Calculated properties

r2SCAN with HSE06's shift predicts that a-Si–Al–O–N (25.7 at.% Si, 15.1 at.% Al, 29.6 at.% O and 29.6 at.% N) (remark: a learned potential made the glass) has a calculated Tauc gap of 5.21 eV and a refractive index at 633 nm of 1.819.
r2SCAN with HSE06's shift predicts that a-GeSiSe (atomic ratio Ge:Si:Se = 30:28:42) (remark: a learned potential made the glass; this method failed a lab check: Tauc gap, between like materials) has a calculated Tauc gap of 1.08 eV.
r2SCAN with HSE06's shift gives amorphous Ge31As22S26Se21 (remark: a learned potential made the glass; this method failed a lab check: Tauc gap, between like materials) a calculated Tauc gap of 1.29 eV.
r2SCAN with HSE06's shift gives amorphous Ge24As10Te58Se8 (remark: a learned potential made the glass; this method failed a lab check: Tauc gap, between like materials) a calculated Tauc gap of 0.584 eV.
r2SCAN with HSE06's shift gives a-Sn–In–Ga–O (23.6 at.% Sn, 8.8 at.% In, 2.8 at.% Ga and 64.7 at.% O) (remark: a learned potential made the glass) a calculated Tauc gap of 2.17 eV and a refractive index at 633 nm of 2.094.
r2SCAN with HSE06's shift gives a-Sn–Al–O (25.2 at.% Sn, 9.8 at.% Al and 65 at.% O) (remark: a learned potential made the glass) a calculated Tauc gap of 2.68 eV and a refractive index at 633 nm of 1.979.
r2SCAN with HSE06's shift gives a-Zr–Ti–O (18.3 at.% Zr, 15 at.% Ti and 66.7 at.% O) (remark: a learned potential made the glass) a calculated Tauc gap of 4.19 eV and a refractive index at 633 nm of 2.295.
r2SCAN with HSE06's shift predicts that a-GeSeS (atomic ratio Ge:Se:S = 48:32:20) (remark: a learned potential made the glass; this method failed a lab check: Tauc gap, between like materials) has a calculated Tauc gap of 0.985 eV.
r2SCAN with HSE06's shift gives amorphous Hf95Zr5 oxide (remark: a learned potential made the glass) a calculated Tauc gap of 5.42 eV and a refractive index at 633 nm of 2.104.
r2SCAN with HSE06's shift predicts that a-Al–Si–Hf–O–N (28.7 at.% Al, 8.9 at.% Si, 2.8 at.% Hf, 45.9 at.% O and 13.7 at.% N) (remark: a learned potential made the glass) has a calculated Tauc gap of 4.75 eV and a refractive index at 633 nm of 1.792.
r2SCAN with HSE06's shift predicts that amorphous In74Al18W8 oxide (remark: a learned potential made the glass) has a calculated Tauc gap of 3.04 eV and a refractive index at 633 nm of 2.056.
r2SCAN with HSE06's shift predicts that a-Hf–Al–Ti–O (17.1 at.% Hf, 9.4 at.% Al, 8.4 at.% Ti and 65.1 at.% O) (remark: a learned potential made the glass) has a calculated Tauc gap of 4.29 eV and a refractive index at 633 nm of 2.067.
r2SCAN with HSE06's shift gives a-Hf–Ta–Zr–O (20.4 at.% Hf, 8.3 at.% Ta, 3.2 at.% Zr and 68.1 at.% O) (remark: a learned potential made the glass) a calculated Tauc gap of 4.79 eV and a refractive index at 633 nm of 2.132.
r2SCAN with HSE06's shift predicts that a-Zr–La–O (20.8 at.% Zr, 15.1 at.% La and 64.2 at.% O) (remark: a learned potential made the glass) has a calculated Tauc gap of 5.19 eV and a refractive index at 633 nm of 2.120.
r2SCAN with HSE06's shift predicts that a-Ta–Al–O (25.8 at.% Ta, 3.9 at.% Al and 70.3 at.% O) (remark: a learned potential made the glass) has a calculated Tauc gap of 4.72 eV and a refractive index at 633 nm of 2.036.
r2SCAN with HSE06's shift gives a-GaAsTe (atomic ratio Ga:As:Te = 11:50:39) (remark: a learned potential made the glass; this method failed a lab check: Tauc gap, between like materials) a calculated Tauc gap of 0.808 eV.
r2SCAN with HSE06's shift gives a-Si–B–Al–O (17.2 at.% Si, 9.9 at.% B, 9.5 at.% Al and 63.4 at.% O) (remark: a learned potential made the glass) a calculated Tauc gap of 7.01 eV and a refractive index at 633 nm of 1.490.
r2SCAN with HSE06's shift predicts that a-Al–Ti–O (26 at.% Al, 11.7 at.% Ti and 62.3 at.% O) (remark: a learned potential made the glass) has a calculated Tauc gap of 4.22 eV and a refractive index at 633 nm of 1.939.
r2SCAN with HSE06's shift predicts that a-GeSbTeSe (atomic ratio Ge:Sb:Te:Se = 13:42:34:11) (remark: a learned potential made the glass; this method failed a lab check: Tauc gap, between like materials) has a calculated Tauc gap of 0.479 eV.
r2SCAN with HSE06's shift predicts that a-Zr–Al–Sr–La–O–N (25.9 at.% Zr, 6.9 at.% Al, 5.7 at.% Sr, 2 at.% La, 36.9 at.% O and 22.6 at.% N) (remark: a learned potential made the glass) has a calculated Tauc gap of 3.41 eV and a refractive index at 633 nm of 2.277.
r2SCAN with HSE06's shift predicts that amorphous Si19Sb12Se54S15 (remark: a learned potential made the glass; this method failed a lab check: Tauc gap, between like materials) has a calculated Tauc gap of 1.93 eV.
r2SCAN with HSE06's shift gives a-Nb–La–Al–Bi–O (14.1 at.% Nb, 8.9 at.% La, 6.9 at.% Al, 4.5 at.% Bi and 65.6 at.% O) (remark: a learned potential made the glass) a calculated Tauc gap of 4.09 eV and a refractive index at 633 nm of 2.115.
r2SCAN with HSE06's shift predicts that a-Ti–Nb–Ta–O (25.1 at.% Ti, 4.2 at.% Nb, 2.9 at.% Ta and 67.8 at.% O) (remark: a learned potential made the glass) has a calculated Tauc gap of 4.06 eV and a refractive index at 633 nm of 2.391.
r2SCAN with HSE06's shift gives amorphous Ge32Se58Te10 (remark: a learned potential made the glass; this method failed a lab check: Tauc gap, between like materials) a calculated Tauc gap of 1.32 eV.